| Crystal | Space group | System | Functional | Conduction-band effective mass [m_e] |
|---|---|---|---|---|
| GaAlP2 | Cm | -1.2% uniaxial strain along [010] | DFT-PBEsol | 0.33 |